compound, space group, case, theory, maximum power factor per unit relaxation time (PF/τ) for Seebeck magnitudes ≥ 100 μV/K at 300 K [×10¹⁰ W/(m K² s)]
AgIn2PSe2, I-4m2, holes, HSE06 + spin-orbit coupling, 9.2